Simulation summary

RuB (P-6m2, no. 187) (external pressure of 1.5 GPa) was studied in LDA, where its atomic volume equals 9.7 Å^3/atom. NiPd3InSb (P3m1) was studied in r²SCAN, where its atomic volume equals 16.2 Å^3/atom. Within AM05, CsKLiSb (P21/m, no. 11) is found to have an atomic volume of 38.8 Å^3/atom. MnIrP (P-62m, no. 189) was studied in SevenNet-l3i5 (machine-learned potential), where its atomic volume equals 13.8 Å^3/atom. Hf2Zr2S5Te3 (Pm, no. 6) (ε_[001] = -3.6%, uniaxial) was studied in r2SCAN+D3(BJ), where its atomic volume equals 25.5 Å^3/atom. Ce2O2Cl5 (Cmmm) was studied in PBEsol+D3(BJ)-ATM, where its atomic volume equals 25.4 Å^3/atom. Within r²SCAN, CrRuFeGa (F-43m) is found to have an atomic volume of 12.7 Å^3/atom. Hf5Ru3 (P4/mmm) was studied in PET-OMAD-S (machine-learned potential), where its atomic volume equals 17.7 Å^3/atom. Within PET-OMat-S (machine-learned potential), V9Nb4 (R-3m) is found to have an atomic volume of 15.2 Å^3/atom. In3Ga3Sb5As (Pm) was studied in r2SCAN+D3(BJ), where its atomic volume equals 31.9 Å^3/atom. Ti5Te6Se2 (C2/m, no. 12) was studied in MACE-MPA-0 (machine-learned potential), where its atomic volume equals 25.5 Å^3/atom. Within OFR2, Sc5Zn4Al (P4/mmm, no. 123) is found to have an atomic volume of 18.3 Å^3/atom. Within PBEsol, Ni2Co3In3 (P-62m, no. 189) is found to have an atomic volume of 14.6 Å^3/atom. Within r²SCAN, V3Co (Pm-3n, no. 223) is found to have an atomic volume of 12.3 Å^3/atom. Within PET-MAD-S 1.6 (machine-learned potential), ScZrP2 (R-3m, no. 166) (ε_[0001] = +1.2%, uniaxial) is found to have an atomic volume of 18.8 Å^3/atom. Within rev-vdW-DF2, Zr4N4AtI3 (Pmm2, no. 25) is found to have an atomic volume of 24.6 Å^3/atom.